bare α-Al2O3(0001), surface Al atom (bonded to 3 O and H; 0.2 Å above the adsorbate-free surface's top heavy atom) beside reacted SiHMe3 (split into C2H7Si (on Al and O) and CH3 (on Al)), coverage 0.73 per nm² by PBEsol ΔSCF on r2SCAN+rVV10 geometries (remark: its lab check passed, but had no case like this; its calibration, in a metal, may not carry over; other products may be lower) → Al 2p3/2 core ionization energy (relative to the vacuum level of the surface with no adsorbate, calibrated using one experimental peak) 78.59 eV